Simulation summary

β-SiC, Nb replacing C (NbC), q = +1, Nb relaxed off-site, no electron–phonon scattering, defect density 1e20 cm⁻³ / HSE06 (partly with r2SCAN force constants) + T-matrix and Boltzmann transport (remark: the same calculation in r2SCAN missed its lab check on dopants that give free carriers; the defect's scattering is probably a little low; from a small supercell, whose images affect the defect strongly) / ⟨τph-def⁻¹⟩ at 2 THz: 1.3 ns⁻¹ / ⟨τph-def⁻¹⟩ at 3 THz: 16 ns⁻¹ / ⟨τph-def⁻¹⟩ at 4 THz: 420 ns⁻¹ / ⟨τph-def⁻¹⟩ at 6 THz: 170 ns⁻¹ / ⟨τph-def⁻¹⟩ at 8 THz: 210 ns⁻¹ / ⟨τph-def⁻¹⟩ at 12 THz: 160 ns⁻¹